Calculated properties

Calculations on CaPdP (P63/mmc) (-2% biaxial strain in the (10-10) plane) with vdW-DF-C09 yield a density of states within about 0.2 eV of the Fermi energy of 0.639 states/eV per atom. With AM05, we obtain for SrCaFeGeO6 (F-43m) a density of states within about 0.2 eV of the Fermi energy of 0.316 states/eV per atom, a spin polarisation of the electronic states near the Fermi level of -10.22 % and a highest spin magnetic moment among all atomic sites of 3.029 μB. Calculations on Ti2Cu7 (C2/m) with v2-sregTM yield a density of states within about 0.2 eV of the Fermi energy of 0.723 states/eV per atom. With HISS, we obtain for Au6Cd (R-3) a density of states within about 0.2 eV of the Fermi energy of 0.207 states/eV per atom. Calculations on Hf4Mo (Fmmm) with r2SCAN+SOC yield a density of states within about 0.2 eV of the Fermi energy of 1.401 states/eV per atom. Calculations on Tl2WF6 (P-3m1) with LDA yield a density of states within about 0.2 eV of the Fermi energy of 1.588 states/eV per atom. With WC, we obtain for ScGaGe (Cmcm) (lattice fixed to that of ScSiGe) a density of states within about 0.2 eV of the Fermi energy of 0.394 states/eV per atom. Calculations on Ag2MoBr6 (R-3) with SCAN+rVV10 yield a density of states within about 0.2 eV of the Fermi energy of 0.568 states/eV per atom, a spin polarisation of the electronic states near the Fermi level of 94.43 % and a highest spin magnetic moment among all atomic sites of 2.093 μB. Experiment gives unstrained Ni (fcc, Fm-3m) an ordered moment of 0.6 μB (for Ni, 0 K, neutron diffraction). With r2SCAN-L, we obtain for hcp Ni (P63/mmc) (-1.5% uniaxial strain along [0001]) a density of states within about 0.2 eV of the Fermi energy of 2.011 states/eV per atom, an avg. Fermi velocity vF of 2.122 10⁵ m/s, a spin polarisation of the electronic states near the Fermi level of -83.92 %, a highest spin magnetic moment among all atomic sites of 0.673 μB, an elastic strain energy of 2.814 meV/atom and a uniaxial stress (tension positive) of -3.756 GPa. Calculations on W2Hf3C5 (R-3m) (lattice fixed to that of W2Ti3C5) with r²SCAN yield a density of states within about 0.2 eV of the Fermi energy of 0.274 states/eV per atom. With GGA-PBEsol, we obtain for Rh2CoNiAl4 (R-3m) (lattice fixed to that of Rh2CoPtAl4) a density of states within about 0.2 eV of the Fermi energy of 0.672 states/eV per atom, a spin polarisation of the electronic states near the Fermi level of 1.59 % and a highest spin magnetic moment among all atomic sites of 0.218 μB. Calculations on Y2Al3 (Cmcm) with HISS yield a density of states within about 0.2 eV of the Fermi energy of 0.630 states/eV per atom. Calculations on Pd5Ag2Te (I4mm) (ε_[001] = +2.4%, uniaxial) with LDA yield a density of states within about 0.2 eV of the Fermi energy of 0.518 states/eV per atom. With r2SCAN-L, we obtain for Hf5ZrC2P2 (Amm2) (ε_biax = +3% in the (100) plane) a density of states within about 0.2 eV of the Fermi energy of 0.399 states/eV per atom. Calculations on Sc2TiN3 (P-3m1) (lattice fixed to that of Sc2HfN3) with HSE yield a density of states within about 0.2 eV of the Fermi energy of 0.185 states/eV per atom. Calculations on MoCo4Al5 (P4/mmm) with MS-PBEl yield a density of states within about 0.2 eV of the Fermi energy of 0.586 states/eV per atom. With r²SCAN, we obtain for ScPt5Sb (P4/mmm) a density of states within about 0.2 eV of the Fermi energy of 0.155 states/eV per atom, a modulus of rigidity (Hill average) of 74.73 GPa, a VRH-averaged elastic modulus E of 198.6 GPa, an elastic stiffness coefficient c11 of 271.5 GPa, an elastic stiffness coefficient c12 of 148.8 GPa and an elastic stiffness coefficient c13 of 158.3 GPa. As measured, unstrained CoPd3 (phase not stated) has an ordered moment of 2 μB (for Co, neutron diffraction). With PBEsol+SOC, we obtain for CoPd3 (P4/nmm) (lattice fixed to that of CoNi3) a density of states within about 0.2 eV of the Fermi energy of 1.182 states/eV per atom, a highest spin magnetic moment among all atomic sites of 1.397 μB and a highest atom-resolved orbital moment mL in absolute value of 0.034 μB. Calculations on Mn4Pt5Ni (P4/mmm) (1.5 GPa) with LDA (remark: doubtful) yield a density of states within about 0.2 eV of the Fermi energy of 0.974 states/eV per atom, a spin polarisation of the electronic states near the Fermi level of 14.31 % and a highest spin magnetic moment among all atomic sites of 3.657 μB. Calculations on SmAg2Zn (C2/c) with HSE yield a density of states within about 0.2 eV of the Fermi energy of 0.397 states/eV per atom, a spin polarisation of the electronic states near the Fermi level of 15.51 % and a highest spin magnetic moment among all atomic sites of 5.864 μB. With r2SCAN+rVV10, we obtain for Sn3Sb (I-42d) a density of states within about 0.2 eV of the Fermi energy of 0.447 states/eV per atom. With HSE, we obtain for Fe6AlSnC2 (Fm-3m) a density of states within about 0.2 eV of the Fermi energy of 0.251 states/eV per atom, a spin polarisation of the electronic states near the Fermi level of -64.77 % and a highest spin magnetic moment among all atomic sites of 2.325 μB. Calculations on AuPb (P63/mmc) (on the lattice of AuSn) with GGA-PBEsol yield a density of states within about 0.2 eV of the Fermi energy of 0.298 states/eV per atom, an avg. Fermi velocity vF of 12.84 10⁵ m/s, a modulus of rigidity (Hill average) of 19.40 GPa, a VRH-averaged elastic modulus E of 55.22 GPa, an elastic stiffness coefficient c11 of 131.8 GPa and an elastic stiffness coefficient c12 of 119.8 GPa. With WC, we obtain for Mo2CrN (P63/mmc) a density of states within about 0.2 eV of the Fermi energy of 1.066 states/eV per atom, a spin polarisation of the electronic states near the Fermi level of -13.84 % and a highest spin magnetic moment among all atomic sites of 1.046 μB.